Calculated properties

1. a-InGaZnO (In:Ga:Zn = 10:1:1), In atom (bonded to 6 O; 3.84 Å from the defect) at an O vacancy holding one H (charge -1; as H on metal; the missing O was bonded to 4 In; nearest metals In at 1.7 Å, In at 1.9 Å, In at 2.2 Å, In at 3.1 Å and In at 3.7 Å): r2SCAN (remark: such values missed their lab check, which had only other elements; a learned potential made the glass; it may ionize in a larger cell; metals trap two of the electrons, and in HSE06 such forms are almost never as stable as charge +1) C_Q(¹¹⁵In) -137 MHz, asymmetry parameter of the nuclear quadrupole interaction 0.89
2. amorphous InGaZnO4 quenched at 270 K/ps, In atom (bonded to 6 O; 3.32 Å from the defect) at an O vacancy (charge +2; the missing O was bonded to 1 In and 2 Zn; nearest metals Zn at 1.9 Å, Zn at 2.3 Å, In at 2.4 Å, Zn at 3.3 Å and In at 3.3 Å): HSE06 on r2SCAN geometries (remark: such values missed their lab check, which had only other elements; a learned potential made the glass) C_Q(¹¹⁵In) 174 MHz
3. glassy In2O3, In atom (bonded to 5 O; 3.97 Å from the defect) at interstitial H (charge -1; as H on metal; nearest metals In at 1.9 Å, In at 2.0 Å, In at 2.8 Å, In at 2.8 Å and In at 3.3 Å): LAK on r2SCAN geometries (remark: such values missed their lab check, which had only other elements; a learned potential made the glass; usually not the lowest form at this charge) C_Q(¹¹⁵In) 178 MHz
4. a-InGaZnO (In:Ga:Zn = 1:3:6), In atom (bonded to 6 O; 3.78 Å from the defect) at an O vacancy holding one H (charge -1; as H on metal; the missing O was bonded to 1 In, 1 Ga and 2 Zn; nearest metals Ga at 1.9 Å, Zn at 2.0 Å, Zn at 2.3 Å, In at 2.9 Å and Zn at 3.5 Å): r2SCAN (remark: such values missed their lab check, which had only other elements; a learned potential made the glass; it may ionize in a larger cell; metals trap two of the electrons, and in HSE06 such forms are almost never as stable as charge +1; the sign means little, as η is near 1) C_Q(¹¹⁵In) 193 MHz, asymmetry parameter of the nuclear quadrupole interaction 0.96
5. amorphous In-Ga-O with In:Ga = 1:1, In atom (bonded to 6 O at 2.11 to 2.39 Å), defect-free, quenched sample 4: r2SCAN (remark: such values missed their lab check, which had only other elements; a learned potential made the glass) C_Q(¹¹⁵In) 56 MHz, asymmetry parameter of the nuclear quadrupole interaction 0.85
6. a-InGaZnO (In:Ga:Zn = 2:2:1), In atom (bonded to 6 O at 2.13 to 2.59 Å), defect-free, quenched sample 8: r2SCAN (remark: such values missed their lab check, which had only other elements; a learned potential made the glass) C_Q(¹¹⁵In) 171 MHz, asymmetry parameter of the nuclear quadrupole interaction 0.15
7. a-InGaZnO (In:Ga:Zn = 4:2:3), In atom (bonded to 5 O; 3.93 Å from the defect) at an O vacancy holding one H (charge -1; as H on metal; the missing O was bonded to 1 In, 1 Ga and 1 Zn; nearest metals Ga at 1.4 Å, In at 1.8 Å, Zn at 2.2 Å, In at 3.2 Å and Zn at 3.3 Å): LAK on r2SCAN geometries (remark: such values missed their lab check, which had only other elements; a learned potential made the glass; it may ionize in a larger cell; metals trap two of the electrons, and in HSE06 such forms are almost never as stable as charge +1) C_Q(¹¹⁵In) -243 MHz
8. amorphous In-Zn-O with In:Zn = 1:1, In atom (bonded to 5 O and 1 H; to 5 O without the defect; 2.09 Å from the defect) at interstitial H (charge -1; as H on metal; nearest metals Zn at 1.6 Å, In at 2.1 Å, In at 2.3 Å, Zn at 2.6 Å and Zn at 3.1 Å): LAK on r2SCAN geometries (remark: such values missed their lab check, which had only other elements; a learned potential made the glass; usually not the lowest form at this charge; includes a lasting rearrangement of the glass) C_Q(¹¹⁵In) 246 MHz
9. amorphous In-Ga oxide (In:Ga = 3:1), In atom (bonded to 6 O; to 5 O without the defect; 2.64 Å from the defect) at an O vacancy (charge +2; the missing O was bonded to 3 In; nearest metals In at 2.3 Å, In at 2.5 Å, In at 2.6 Å, In at 2.6 Å and Ga at 3.5 Å): r2SCAN (remark: such values missed their lab check, which had only other elements; a learned potential made the glass) C_Q(¹¹⁵In) 116 MHz, asymmetry parameter of the nuclear quadrupole interaction 0.35
10. a-InGaZnO (In:Ga:Zn = 2:1:3), In atom (bonded to 6 O at 2.17 to 2.38 Å), defect-free, quenched sample 2: LAK on r2SCAN geometries (remark: such values missed their lab check, which had only other elements; a learned potential made the glass) C_Q(¹¹⁵In) 131 MHz
11. a-InGaZnO (In:Ga:Zn = 1:1:4), In atom (bonded to 6 O; 3.61 Å from the defect) at interstitial H (charge -1; as H on metal; nearest metals In at 1.8 Å, In at 2.0 Å, Zn at 3.0 Å, Zn at 3.0 Å and Zn at 3.2 Å): LAK on r2SCAN geometries (remark: such values missed their lab check, which had only other elements; a learned potential made the glass; usually not the lowest form at this charge; includes a lasting rearrangement of the glass) C_Q(¹¹⁵In) 263 MHz
12. amorphous In-Ga-Zn oxide (In:Ga:Zn = 2:1:1), In atom (bonded to 5 O; to 6 O without the defect; 3.67 Å from the defect) at interstitial H (charge -1; as H on metal; nearest metals Zn at 1.6 Å, In at 1.8 Å, In at 3.2 Å, In at 3.4 Å and Ga at 3.5 Å): r2SCAN (remark: such values missed their lab check, which had only other elements; a learned potential made the glass; usually not the lowest form at this charge; includes a lasting rearrangement of the glass) C_Q(¹¹⁵In) 355 MHz, asymmetry parameter of the nuclear quadrupole interaction 0.54